DFT (r2SCAN) run on Ga dangling bond (backed by three N) with Mg in place of the Ga near the interface of HfO2 on GaN(0001), distance from interface 1 0.7 Å, within GaN, (0001) Ga-face in contact with HfO₂ (remark: one site in one model; shallow levels aren't counted) finished: defect charge q stable over the whole GaN bandgap = 0.00 e